Simulation summary

1. V_O with NH added, near the amorphous HfO₂/amorphous In₂O₃ interface, 0.6 Å into the amorphous In2O3 from interface 1: TASK (remark: one site in one model; the glass itself may hold the carrier; the passivant doesn't stay bonded at the defect; the defect moves or rebonds away from this site; includes a wider rearrangement of the stack; the same calculation in HSE06 missed its lab check) ε(+6/+5) − E_VBM, a-In₂O₃ 0.64 eV, ε(+5/+2) − E_VBM, a-In₂O₃ 0.63 eV